Simulation summary

According to r²SCAN, corundum-type Ta2Mg4O9 ((0001)-plane biaxial strain: -0.75%) has an electron effective mass of 1.41 electron masses.